DFT results

Crystal	Space group	System	Functional	Remark	Result
gas-phase ion-pair formation e⁻ + SH(NMe2) → SH⁻ + NMe2⁺ (rearranged) + e⁻	-	-	B2GP-PLYP-D3(BJ)//ωB97X-D3(BJ)	not checked against measurements	thermochemical threshold energy at 0 K 6.01 eV
cassiterite (tin(IV) oxide)	-	point defect Ti_Sn, M_tot = 1 μ_B at q = +1, M_tot = 0 μ_B at q = 0	HSE06 hybrid DFT	from an extrapolated curve; such values missed their lab check	relaxation energy (charge +1, from the geometry of charge 0) 1.10 eV; Huang Rhys factor (charge +1, from the geometry of charge 0) 32
reaction Rh(EtCp)(cod)* → Rh(cod)* + (EtCp)* on Rh(111) precovered with 5.7 CO per nm²	-	1.57 nm² cell, cod: 1,5-cyclooctadiene	rev-vdW-DF2	this method missed its lab check on clean surfaces' barriers; any barrier to entering the layer is left out; the saddle is mainly another motion than the bond's breaking	energy of the transition state relative to the gas-phase reactant -2.28 eV
ZnTe (zinc telluride)	F-43m	point defect C_Te, in the q = -2 charge state	r2SCAN meta-GGA	-	distance from C to Zn (the 4 nearest Zn) 1.97 Å; stretching force constant between C and Zn (the 4 nearest Zn) 9.0 eV/Å²